DFT results

Q: What does PBE give for Ga2Al2SbAs3 [Pm, #6]?
A: The cell volume per atom is 25.1 Å^3/atom.

Q: What does SCAN give for Pb incorporated on the In sublattice (next to 1 As and 3 Sb) in In3AsSb2 [P3m1, #156] (1 out of 12)?
A: The density of states N(E) averaged over approximately EF ± 0.4 eV is 0.119 states/eV per atom.

Q: What does MACE-MPA-0 (machine-learned potential) give for a neutral Mo vacancy in TiMo [Cmmm, #65] (supercell size: 32 atoms, chemical potential limit: Mo-rich)?
A: The energy of formation is 2.90 eV.

Task: estimate the LDA result for Nb substituting for Mo in MnMoO4 [P2/c] (1 in 4) (remark: not the ground state; doubtful: the moment doesn't fit the electron count, so bands are partly filled on this k-mesh).
Answer: net spin magnetic moment per cell 10.3 μ_B and maximum atom-resolved spin moment 2.135 μ_B

Q: What does PBEsol give for N substituting for O in MgCr2O4 [I41/amd] (1 in 16)?
A: The net spin magnetic moment per cell is 1 μ_B and the maximum atom-resolved spin moment is 2.296 μ_B.

Q: What does r2SCAN give for YScIn4Al2N8 [Fmm2, #42]?
A: The cell volume per atom is 11.7 Å^3/atom.

Task: estimate the r2SCAN result for a neutral Ba vacancy in Ba2SnTiO6 [Amm2, #38] (30-atom host supercell).
Answer: net spin magnetic moment per cell 2 μ_B and maximum atom-resolved spin moment 0.185 μ_B

Task: estimate the revPBE result for a neutral O vacancy (next to 2 Al and 1 Ga) in monoclinic GaAlO3 (30-atom supercell, referenced to the pure elements) (remark: doubtful: it includes the strain energy of another functional's geometry).
Answer: energy of formation 5.39 eV